Ag6Al [I4/mmm, No. 139] / DFT (r2SCAN) / cell volume per atom 17 Å³ per atom
Ag3Ni3Pd2 [C2, No. 5] / DFT (PBEsol) / cell volume per atom 14 Å³ per atom
LaPd4Pt2Sb [P-4m2, No. 115] / DFT (r2SCAN) / cell volume per atom 18 Å³ per atom
Hg2In3Li3Se8 [P-4, No. 81] / SevenNet-0 (machine-learned potential) / cell volume per atom 28 Å³ per atom